At the DFT (r2SCAN) level, the recoil ejection of Si from the surface of (111) face of silicon with one hydrogen atom bonded to each outermost atom (kick along the outward normal to the Si atom, which has 4 Si-Si bonds to the surface and lies 2.26 Å below the highest atom, 1.15 nm² cell at 0 K) shows a mean length of its Si-Si bonds to the surface (before the kick) of 2.35 Å.